Computed values

1. a-SiO2 with a surface OH coverage of 4.1 per nm², reaction O-H* + MoO2Cl2 → O-MoO2Cl* + HCl at a full inhibitor layer of butyl(dimethylamino)dimethylsilane (bound by SiMe2(nBu)(NMe2) + H* → SiC6H15* + C2H7N; 2.1 per nm²), less one molecule per cell,, 1.45 nm² cell, gas at 10 Pa: transition-state theory on r2SCAN+rVV10 (remark: not checked against measurements; one patch of a glass that a learned potential made; the slab has a lower form; with estimated vibrations) log10 of the net rate per site in s⁻¹, ignoring competing reactions (250 °C) -0.9, log10 of the net rate per site in s⁻¹, ignoring competing reactions (400 °C) -0.9, log10 of the net rate per site in s⁻¹, ignoring competing reactions (550 °C) -0.9
2. a-Al2O3 with a surface OH coverage of 7.2 per nm², reaction MoF6 → MoF5* + F* at a full inhibitor layer of bis(dimethylamino)dimethylsilane (bound by SiMe2(NMe2)2 + H* → SiC4H12N* + C2H7N; 1.8 per nm²), 1.11 nm² cell, gas at 10 Pa: transition-state theory on r2SCAN+rVV10 (remark: not checked against measurements; from a constrained structure, not a true saddle; in the adsorbed product the ligand only bridges to the surface; one patch of a glass that a learned potential made; other bonds change too; the slab has a lower form; the top may be a constrained point on the way into the layer; with estimated vibrations) log10 of the net rate per site in s⁻¹, ignoring competing reactions (250 °C) 2.5, log10 of the net rate per site in s⁻¹, ignoring competing reactions (400 °C) 2.1, log10 of the net rate per site in s⁻¹, ignoring competing reactions (550 °C) 1.6
3. amorphous Si3N4 surface with 4.3 NH2 nm⁻² and 4.3 NH nm⁻², reaction N-H* + Hf(NMe2)4 → N-Hf(NMe2)3* + HNMe2 (Hf(NMe2)4 = tetrakis(dimethylamido)hafnium) at a full inhibitor layer of butyltrihydroxysilane (bound by Si(nBu)(OH)3 + NH2* → SiC4H11O3* + NH3; 3.4 per nm²), less one molecule per cell,, 1.16 nm² cell, gas at 10 Pa: transition-state theory on optB88-vdW//r2SCAN+rVV10 (remark: not checked against measurements; an unconfirmed saddle; its edge-sharing tetrahedra may be unusually reactive; one patch of a glass that a learned potential made; the reference layer relaxed to a lower form; the separated products may be too high; the slab has a lower form; with estimated vibrations) log10 of the net rate per site in s⁻¹, ignoring competing reactions (150 °C) -10.5, log10 of the net rate per site in s⁻¹, ignoring competing reactions (250 °C) -7.2, log10 of the net rate per site in s⁻¹, ignoring competing reactions (350 °C) -6.9
4. a-HfO2 with a surface OH coverage of 6.7 per nm², reaction O-H* + SiMe(NMe2)3 → O-SiMe(NMe2)2* + HNMe2 (SiMe(NMe2)3 = tris(dimethylamino)(methyl)silane), 1.19 nm² cell, gas at 10 Pa: transition-state theory on HSE06-D3(BJ)//r2SCAN+rVV10 (remark: r2SCAN+rVV10 missed its lab check on sticking probabilities; one patch of a glass that a learned potential made) log10 of the net rate per site in s⁻¹, ignoring competing reactions (150 °C) -3.5, log10 of the net rate per site in s⁻¹, ignoring competing reactions (250 °C) -3.6, log10 of the net rate per site in s⁻¹, ignoring competing reactions (350 °C) -3.7, log10 of the net rate per site in s⁻¹, ignoring competing reactions (450 °C) -3.8
5. amorphous WO3 with 4.1 OH per nm² (a model of tungsten's native oxide), reaction O-H* + RuCpEt(CO)2 → O-Ru(C5H5)(CO)2* + C2H6 (RuCpEt(CO)2 = dicarbonyl(cyclopentadienyl)(ethyl)ruthenium), 1.46 nm² cell, gas at 10 Pa: transition-state theory on optB88-vdW//r2SCAN+rVV10 (remark: r2SCAN+rVV10 missed its lab check on sticking probabilities; a lower path may exist; one patch of a glass that a learned potential made) log10 of the net rate per site in s⁻¹, ignoring competing reactions (150 °C) 1.6, log10 of the net rate per site in s⁻¹, ignoring competing reactions (250 °C) 1.1, log10 of the net rate per site in s⁻¹, ignoring competing reactions (350 °C) 0.8, log10 of the net rate per site in s⁻¹, ignoring competing reactions (450 °C) 0.6
6. bare W(110), reaction HfI4 → HfI4* (between the inhibitors) at a full inhibitor layer of bis(dimethylamino)dimethylsilane (bound by SiMe2(NMe2)2 → SiC4H12N* + C2H6N*; 1.3 per nm²), 1.48 nm² cell, gas at 10 Pa: transition-state theory on optB88-vdW//r2SCAN+rVV10 (remark: not checked against measurements; from a constrained structure, not a true saddle; the inhibitors move aside, over an unknown barrier; the top may be a constrained point on the way into the layer; with estimated vibrations) log10 of the net rate per site in s⁻¹, ignoring competing reactions (150 °C) -11.8, log10 of the net rate per site in s⁻¹, ignoring competing reactions (250 °C) -9.7, log10 of the net rate per site in s⁻¹, ignoring competing reactions (350 °C) -8.3
7. pristine Ru(0001), reaction [C4H11O3P]* + Ru(tmm)(CO)3 → [C4H11O3P]Ru(tmm)(CO)2* + CO (Ru(tmm)(CO)3 = tricarbonyl(trimethylenemethane)ruthenium) at a full inhibitor layer of butylphosphonic acid (bound by BuPO3H2 → PC4H10O3* + ½ H2; 5.7 per nm²), 1.57 nm² cell, gas at 10 Pa: transition-state theory on rev-vdW-DF2//r2SCAN+rVV10 (remark: not checked against measurements; from a constrained structure, not a true saddle; the final products' energy is unknown; the reference layer relaxed to a lower form; with estimated vibrations) log10 of the net rate per site in s⁻¹, ignoring competing reactions (150 °C) -76.5, log10 of the net rate per site in s⁻¹, ignoring competing reactions (250 °C) -62.2, log10 of the net rate per site in s⁻¹, ignoring competing reactions (350 °C) -52.3
8. bare Si(100) slab with buckled Si–Si dimers in p(2×2) periodicity, reaction PH2(tBu) → PH2* + tBu* (PH2(tBu) = (tert-butyl)phosphine), 1.18 nm² cell, gas at 10 Pa: transition-state theory on rev-vdW-DF2//r2SCAN+rVV10 (remark: this method missed its lab check on sticking probabilities; a higher saddle may lie on the way; a lower path may exist; with estimated vibrations) log10 of the net rate per site in s⁻¹, ignoring competing reactions (150 °C) -3.9, log10 of the net rate per site in s⁻¹, ignoring competing reactions (250 °C) -0.7, log10 of the net rate per site in s⁻¹, ignoring competing reactions (350 °C) 0.5, log10 of the net rate per site in s⁻¹, ignoring competing reactions (450 °C) 0.5
9. pristine Cu(111), reaction C8H17S* → C8H17* + S* at a full inhibitor layer of 1-octanethiol (bound by OctSH → C8H17S* + ½ H2; 6.1 per nm²), 1.48 nm² cell: transition-state theory on r2SCAN+rVV10 (remark: this method missed its lab check on layers' densities and losses; the product can fall back, so it assumes a further step that takes 1 s; the products may lie far above their lowest places) log10 of the net rate per site in s⁻¹, ignoring competing reactions (150 °C) -17.2, log10 of the net rate per site in s⁻¹, ignoring competing reactions (250 °C) -13.9, log10 of the net rate per site in s⁻¹, ignoring competing reactions (350 °C) -11.6, log10 of the net rate per site in s⁻¹, ignoring competing reactions (450 °C) -10.0
10. hydroxylated m-ZrO2(-111) with 4.5 bridging OH/nm², reaction O-H* + RuO4 → O-RuO3(OH)*, 1.33 nm² cell, gas at 10 Pa: transition-state theory on HSE06-D3(BJ)//r2SCAN+rVV10 (remark: r2SCAN+rVV10 missed its lab check on sticking probabilities; includes a rearrangement of the surface; other bonds change too; the product can fall back, so it assumes a further step that takes 1 s) log10 of the net rate per site in s⁻¹, ignoring competing reactions (150 °C) -2.0, log10 of the net rate per site in s⁻¹, ignoring competing reactions (250 °C) -3.0, log10 of the net rate per site in s⁻¹, ignoring competing reactions (350 °C) -4.6, log10 of the net rate per site in s⁻¹, ignoring competing reactions (450 °C) -5.7
11. bare Mo(110), reaction MoO2(acac)2 → C10H13MoO6* + H* (by C-H scission; MoO2(acac)2 = bis(acetylacetonato)dioxomolybdenum), 1.54 nm² cell, gas at 10 Pa: transition-state theory on r2SCAN+rVV10 (remark: this method missed its lab check on sticking probabilities; other bonds change too; the adsorbed molecule has a nearly broken bond) log10 of the net rate per site in s⁻¹, ignoring competing reactions (150 °C) 4.2, log10 of the net rate per site in s⁻¹, ignoring competing reactions (250 °C) 4.1, log10 of the net rate per site in s⁻¹, ignoring competing reactions (350 °C) 4.1, log10 of the net rate per site in s⁻¹, ignoring competing reactions (450 °C) 4.0
12. amorphous TiO2 with 4.1 OH per nm², reaction MoCl5 → MoCl4* + Cl* at a full inhibitor layer of ethanol (bound by EtOH + OH* → C2H5O* + H2O; 4.1 per nm²), less one molecule per cell,, 1.46 nm² cell, gas at 10 Pa: transition-state theory on rev-vdW-DF2//r2SCAN+rVV10 (remark: not checked against measurements; from a constrained structure, not a true saddle; one patch of a glass that a learned potential made; the constraint may raise the top; the product can fall back, so it assumes a further step that takes 1 s; with estimated vibrations) log10 of the net rate per site in s⁻¹, ignoring competing reactions (250 °C) 2.3, log10 of the net rate per site in s⁻¹, ignoring competing reactions (400 °C) -1.3, log10 of the net rate per site in s⁻¹, ignoring competing reactions (550 °C) -3.6